Computed values

Formula	System	Theory	Remark	Y 3d5/2 core-level binding energy (CLBE, from the surface's pre-adsorption vacuum level, aligned to one measured peak) [eV]
bare bixbyite Y2O3(111)	surface Y atom (bonded to 5 O, and to O of the adsorbate; 1.0 Å below the adsorbate-free surface's top heavy atom; one of 3 alike) beside reacted acetic acid (split into C2H3O2 (on Y) and H (on O)), coverage 0.52 per nm²	r2SCAN ΔSCF on r2SCAN+rVV10 geometries	its lab check passed, but had no case like this; its calibration, in a metal, may not carry over; other products may be lower; less sure for a transition metal in a compound	161.04